Computed values

formula & space group & system & theory & remark & principal ¹³C hyperfine value (smallest in size) [MHz] & principal ¹³C hyperfine value (middle in size) [MHz] & principal ¹³C hyperfine value (largest in size) [MHz] & core-polarization part of the isotropic ¹³C hyperfine coupling [MHz] \\
\hline
C & Fd-3m & Be on C's site next to a vacancy of C, charge -2, spin 1, about C3v symmetry, nucleus: C with 3 C at 1.51 to 1.52 Å, with the most spin, mean of 3 alike & DFT-HSE06 & - & 105 & 105 & 183 & -28.9 \\
4H-silicon carbide & - & arsenic-scandium pair (As$_{\mathrm{Si}}$–Sc$_{\mathrm{Si}}$), 4H polytype, charge +1, spin 1/2, on the hexagonal site of Si and the quasi-cubic site of Si, about Cs symmetry, nucleus: C with 4 Si at 1.87 to 1.90 Å, 2.79 Å from the atom with the most spin, mean of 2 alike & DFT-HSE06 & - & 9.32 & 9.48 & 32.0 & -8.03 \\
HZO & Pc, #7 & carbon-titanium pair (C$_{\mathrm{O}}$–Ti$_{\mathrm{Hf}}$), polar orthorhombic phase, Hf and Zr in alternate (001) planes, charge +1, spin 1/2, on the O site with 2 Hf and 1 Zr at a mean 2.11 Å, about C1 symmetry, nucleus: C with 1 O at 1.38 Å, 1 Ti at 2.02 Å, 1 Hf at 2.29 Å and 2 Zr at 2.59 to 2.94 Å, part of the defect and with the most spin & DFT-HSE06 & this charge is never the stable one & -9.03 & -20.9 & 147 & -64.7 \\